| crystal | system | theory | remark | E(0/+) - E_VBM [eV] | pressure coefficient of the (+1/0) transition level relative to the valence band maximum [meV/GPa] | pressure dependence of the (+1/0) level depth below EC, d(EC − ET)/dP [meV/GPa] |
|---|---|---|---|---|---|---|
| wurtzite GaN | S–Ca complex (S_N–Ca_Ga), in its lowest form at each charge | DD-r2SCAN | not checked against measurements | 0.59 | -3 | 40 |